First-principles data

With the Boltzmann equation for a metal (on r2SCAN's electron-phonon coupling, with PBEsol's spin-orbit correction), we obtain for Li<sub>8</sub>Sb (P-3m1) a r2SCAN electron mean free path at 300 K, including any spin-orbit correction of 9.6 nm, an intrinsic (phonon-limited) resistivity ρ<sub>e</sub>-ph at T = 300 K (r²SCAN plus SOC correction, if any) of 28.85 micro-ohm cm, a r2SCAN square-wire resistivity ρ (w = 8 nm, T = 300 K, any SOC correction included) of 45.4 micro-ohm cm, a r2SCAN Drude scattering time τ of electrons at 300 K, including any SOC correction of 14.8 fs, a ratio of worst-direction to best-direction resistivity in r2SCAN, after any SOC correction of 2.49 and a r2SCAN electron-phonon resistivity at 300 K in the lowest-resistivity direction, including any SOC correction of 23.11 micro-ohm cm. Calculations on Sc<sub>4</sub>BiS<sub>2</sub> (Cmcm) with the Boltzmann equation for a metal (on r2SCAN's electron-phonon coupling, with PBEsol's spin-orbit correction) yield a r2SCAN electron mean free path at 300 K, including any spin-orbit correction of 4.9 nm, a phonon-limited electrical resistivity at 300 K of 77.89 micro-ohm cm, a r2SCAN square-wire resistivity ρ (w = 8 nm, T = 300 K, any SOC correction included) of 77.5 micro-ohm cm, a r2SCAN Drude scattering time τ of electrons at 300 K, including any SOC correction of 14.7 fs, a ratio of worst-direction to best-direction resistivity in r2SCAN, after any SOC correction of 1.86 and a r2SCAN electron-phonon resistivity at 300 K in the lowest-resistivity direction, including any SOC correction of 58.97 micro-ohm cm. Calculations on Zr<sub>6</sub>CO<sub>2</sub> (P-31m) with phonons alone in r2SCAN, at 300 K yield a r2SCAN electron mean free path at 300 K, including any spin-orbit correction of 1.5 nm and a phonon-limited electrical resistivity at 300 K of 133.99 micro-ohm cm. With the Boltzmann equation for a metal (on r2SCAN's electron-phonon coupling, with PBEsol's spin-orbit correction), we obtain for Zr<sub>3</sub>SnO (Cmcm) a r2SCAN electron mean free path at 300 K, including any spin-orbit correction of 2.8 nm, a phonon-limited electrical resistivity at 300 K of 76.80 micro-ohm cm, a r2SCAN square-wire resistivity ρ (w = 8 nm, T = 300 K, any SOC correction included) of 78.1 micro-ohm cm, a r2SCAN Drude scattering time τ of electrons at 300 K, including any SOC correction of 6.7 fs, a ratio of worst-direction to best-direction resistivity in r2SCAN, after any SOC correction of 1.98 and a r2SCAN electron-phonon resistivity at 300 K in the lowest-resistivity direction, including any SOC correction of 63.99 micro-ohm cm. Calculations on Sc<sub>5</sub>As<sub>4</sub>S (Immm) with phonons alone in r2SCAN, at 300 K yield a r2SCAN electron mean free path at 300 K, including any spin-orbit correction of 15.4 nm and an intrinsic (phonon-limited) resistivity ρ<sub>e</sub>-ph at T = 300 K (r²SCAN plus SOC correction, if any) of 17.99 micro-ohm cm. Calculations on A7 P (R-3m) with phonons alone in r2SCAN, at 300 K yield a r2SCAN electron mean free path at 300 K, including any spin-orbit correction of 14.7 nm and an intrinsic (phonon-limited) resistivity ρ<sub>e</sub>-ph at T = 300 K (r²SCAN plus SOC correction, if any) of 39.29 micro-ohm cm. With the Boltzmann equation for a metal (on r2SCAN's electron-phonon coupling, with PBEsol's spin-orbit correction), we obtain for 1T-TiTe<sub>2</sub> (P-3m1) (remark: relaxed again to a volume 9% larger than its try's) a r2SCAN electron mean free path at 300 K, including any spin-orbit correction of 3.9 nm and an intrinsic (phonon-limited) resistivity ρ<sub>e</sub>-ph at T = 300 K (r²SCAN plus SOC correction, if any) of 96.77 micro-ohm cm. Calculations on LaY2Al9 (R-3m) with phonons alone in r2SCAN, at 300 K yield a r2SCAN electron mean free path at 300 K, including any spin-orbit correction of 6.8 nm and a phonon-limited electrical resistivity at 300 K of 33.32 micro-ohm cm. Calculations on Pd<sub>2</sub>AgHg (P4/mmm) with the Boltzmann equation for a metal (on r2SCAN's electron-phonon coupling, with PBEsol's spin-orbit correction) yield a r2SCAN electron mean free path at 300 K, including any spin-orbit correction of 45.0 nm, an intrinsic (phonon-limited) resistivity ρ<sub>e</sub>-ph at T = 300 K (r²SCAN plus SOC correction, if any) of 3.26 micro-ohm cm, a r2SCAN square-wire resistivity ρ (w = 8 nm, T = 300 K, any SOC correction included) of 18.3 micro-ohm cm, a Drude relaxation time at 300 K of 41.7 fs, a ratio of worst-direction to best-direction resistivity in r2SCAN, after any SOC correction of 1.49 and a r2SCAN electron-phonon resistivity at 300 K in the lowest-resistivity direction, including any SOC correction of 2.54 micro-ohm cm. With the Boltzmann equation for a metal (on r2SCAN's electron-phonon coupling, with PBEsol's spin-orbit correction), we obtain for OsIr<sub>3</sub>Al<sub>4</sub> (P4/mmm) a r2SCAN electron mean free path at 300 K, including any spin-orbit correction of 48.5 nm, an intrinsic (phonon-limited) resistivity ρ<sub>e</sub>-ph at T = 300 K (r²SCAN plus SOC correction, if any) of 3.70 micro-ohm cm, a r2SCAN square-wire resistivity ρ (w = 8 nm, T = 300 K, any SOC correction included) of 21.9 micro-ohm cm, a r2SCAN Drude scattering time τ of electrons at 300 K, including any SOC correction of 48.1 fs, a ratio of worst-direction to best-direction resistivity in r2SCAN, after any SOC correction of 1.01 and a r2SCAN electron-phonon resistivity at 300 K in the lowest-resistivity direction, including any SOC correction of 3.67 micro-ohm cm. With phonons alone in r2SCAN, at 300 K, we obtain for LiCuBe6Al (R3m) a r2SCAN electron mean free path at 300 K, including any spin-orbit correction of 12.0 nm and a phonon-limited electrical resistivity at 300 K of 16.50 micro-ohm cm. In the lab, HfN (Fm-3m) shows a resistivity of 32 μΩ cm (NaCl type). With the Boltzmann equation for a metal (on r2SCAN's electron-phonon coupling, with PBEsol's spin-orbit correction), we obtain for rock-salt HfN a r2SCAN electron mean free path at 300 K, including any spin-orbit correction of 4.3 nm, a phonon-limited electrical resistivity at 300 K of 16.33 micro-ohm cm, a r2SCAN square-wire resistivity ρ (w = 8 nm, T = 300 K, any SOC correction included) of 22.7 micro-ohm cm, a r2SCAN Drude scattering time τ of electrons at 300 K, including any SOC correction of 3.6 fs, a ratio of worst-direction to best-direction resistivity in r2SCAN, after any SOC correction of 1.00 and a r2SCAN electron-phonon resistivity at 300 K in the lowest-resistivity direction, including any SOC correction of 16.33 micro-ohm cm.